According to PBEsol ΔSCF on r2SCAN geometries, a W substitutional on Hf complexed with a Sr substitutional on Hf in ordered Hf0.5Zr0.5O2 (Pc) (polar orthorhombic phase, Hf and Zr in alternate (001) planes, charge 0, atom: W with 7 O at 1.79 to 2.24 Å, part of the defect) (remark: such values missed their lab check, which had only other elements) has a W 4f core-level binding energy shift relative to substitutional W on the Hf site in charge state +2 of -0.32 eV. At the r2SCAN ΔSCF level, a W atom (bonded to 1 C at 1.92 Å, 2 O at 2.00 to 2.15 Å and 5 W at 2.71 to 3.40 Å; bonded to the added C; 0.3 Å outside the electrode's outer plane that the polarization points towards) at C on O's site (in the electrode's outer plane that the polarization points towards) in a stack of orthorhombic Hf0.5Zr0.5O2 between W(001) electrodes with 6.0 more O per nm² (remark: atoms' shifts narrowly missed their lab check; one small model of the interface; the stack has a lower, rebuilt form; atoms move off their sites) shows a W 4f core-level shift relative to the same atom in the defect-free structure of 0.01 eV. According to PBEsol ΔSCF on r2SCAN geometries, a Zn substitutional on In complexed with a W substitutional on In in bixbyite indium(III) oxide (Ia-3) (charge +2, on the In site with 6 O at 2.13 to 2.23 Å, atom: W with 6 O at 1.83 to 2.14 Å, part of the defect) (remark: such values missed their lab check, which had only other elements) has a W 4f core-level binding energy shift relative to substitutional W on the In site in charge state +3 of -0.50 eV.